DFT results

With DFT (PBE), we obtain for hexagonal AlTi [P-6m2] (ε_biax = -2% in the (0001) plane) a density of electronic states g(E) within roughly 0.2 eV on either side of the Fermi level of 1.139 states/eV per atom, an average Fermi velocity of 3.089 10⁵ m/s, a ΔE vs. the undeformed cell of 8.088 meV/atom and a mean in-plane normal stress in the tension-positive convention of -4.335 GPa.
With SCAN, we obtain for hexagonal ordered NiS0.5Se0.5 [P-6m2] (P = 4.5 GPa) a density of electronic states g(E) within roughly 0.2 eV on either side of the Fermi level of 0.577 states/eV per atom and an average Fermi velocity of 3.907 10⁵ m/s.
Calculations on fcc Ir with PW91 yield a density of electronic states g(E) within roughly 0.2 eV on either side of the Fermi level of 0.966 states/eV per atom, an average Fermi velocity of 7.623 10⁵ m/s, a polycrystalline shear modulus in the Voigt-Reuss-Hill approximation of 203.7 GPa, a Hill-averaged Young's modulus of 510.4 GPa, a single-crystal elastic constant C11 of 547.4 GPa and a single-crystal elastic constant C12 of 242.8 GPa. Measurements on it find a shear modulus of 214 GPa, a Young's modulus of 528 GPa (fcc, 293 K), a C11 of 580 GPa (fcc, 298 K) and a C12 of 242 GPa (fcc, 298 K).
With DFT (r2SCAN), we obtain for hexagonal AsMnRu [P-62m] a density of electronic states g(E) within roughly 0.2 eV on either side of the Fermi level of 0.263 states/eV per atom, a spin polarization near EF of -53.60 % and a largest local spin magnetic moment μ_spin of 3.767 Bohr magnetons.
With DFT (PBE), we obtain for Pt2Ni2GeSi3 [Pm] a density of electronic states g(E) within roughly 0.2 eV on either side of the Fermi level of 0.272 states/eV per atom.
With DFT (PBEsol), we obtain for FeB-type TiSi [Pnma] (-1.2% biaxial strain in the (100) plane) a density of electronic states g(E) within roughly 0.2 eV on either side of the Fermi level of 0.316 states/eV per atom.
With rSCAN, we obtain for cubic Mn [Im-3m] a density of electronic states g(E) within roughly 0.2 eV on either side of the Fermi level of 1.854 states/eV per atom and an average Fermi velocity of 3.598 10⁵ m/s.
With LDA (VWN), we obtain for NbReS2Se2 [P-6m2] a density of electronic states g(E) within roughly 0.2 eV on either side of the Fermi level of 0.739 states/eV per atom.